Within LAK ΔSCF on r2SCAN geometries, a hydroxyl's O at interstitial H (charge +1) in low-density amorphous InGaZnO$_4$ (4.75 g/cm³) (remark: a learned potential made the glass; some sites aren't minima in HSE06; some sites include a lasting rearrangement of the glass) is found to have an O 1s XPS BE shift variability between sites (1 SD, n = 32) of 0.33 eV.